The band of the symmetric Si-H stretch of SiH3 bonded to Ge (one mode per cell) at the reacting site after the step SiH3CH3(g) → SiH3* + CH3* (at neighbouring atoms of two dimers in one row (bare Ge and bare Ge)) on Si (001) (2×1 phase, H-capped elsewhere) (A_cell = 2.4 nm²) was studied in DFT-PBEsol (remark: the product may have lower forms), where its mean length of the stretching bonds equals 1.500 Å.
The band of the Si-O stretch of OH bonded to Si (mixed with the Si-O stretch of O bonded to Hf and Si; motion of the slab's own bonds; 2 modes per cell) at the reacting site after the step O-H* + O-Hf(C5H5)(NMe2)2* → (O)2Hf(C5H5)(NMe2)* + HNMe2 (earlier: HfCp(NMe2)3 binds at O-H and loses NMe2 as HNMe2) on a-SiO2 surface at a coverage of 4.1 OH/nm² (A_cell = 1.5 nm²) was studied in r²SCAN+rVV10 (remark: one small patch, and a learned potential made the glass; the product may have lower forms), where its mean length of the stretching bonds equals 1.608 Å, its Cartesian force constant between the bond's two atoms (along the bond) equals 29.5 eV/Å² and its share of the named motion in the band equals 59 %.